{"compound": "tetragonal RhV7", "space_group": "I4/mmm", "method": "r2SCAN", "density of states within about 0.2 eV of the Fermi level [states/eV per atom]": 0.856}
{"compound": "hexagonal N2SSnY4", "space_group": "P-6m2", "system": "Te substituting for S, 1/4 substitution", "method": "PBEsol", "density of states within about 0.4 eV of the Fermi level [states/eV per atom]": 0.325}
{"compound": "tetragonal CaCoGe2Mn", "space_group": "I-4m2", "system": "(100) facet, film 3.9 angstroms in thickness", "method": "HSEsol", "net magnetic moment [μB/atom]": 1.20}
{"compound": "monoclinic Mo2S3Se5V2", "space_group": "Pm", "system": "Ta substituting for vanadium (site 2 of 2), 1/4 substitution", "method": "r2SCAN+D3(BJ)-ATM", "density of states within about 0.4 eV of the Fermi level [states/eV per atom]": 0.493}
{"compound": "tetragonal IrRu2Sc3", "space_group": "P4/mmm", "method": "r2SCAN", "density of states within about 0.4 eV of the Fermi level [states/eV per atom]": 0.628}
{"compound": "TiCrIrZn", "space_group": "F-43m", "system": "(110) surface, 4.3 Å film", "method": "r2SCAN", "remark": "doubtful", "net magnetic moment [μB/atom]": 0.86}
{"compound": "monoclinic N3ScW", "space_group": "P21/m", "system": "(010) facet, film 5.2 angstroms in thickness", "method": "optB88-vdW", "remark": "doubtful: it includes the strain energy of another functional's geometry", "surface energy [J/m2]": 1.69}
{"compound": "Si4TeS7", "space_group": "P1", "method": "r2SCAN+D3(BJ)", "shear modulus (Hill average) [GPa]": 7.21, "Young's modulus (Hill average) [GPa]": 18.63, "Poisson's ratio (Hill average)": 0.292}